LDA (VWN) gives C49 HfSi2 (Cmcm) (at 16 GPa) a density of states within about 0.2 eV of the Fermi energy of 0.187 states/eV per atom.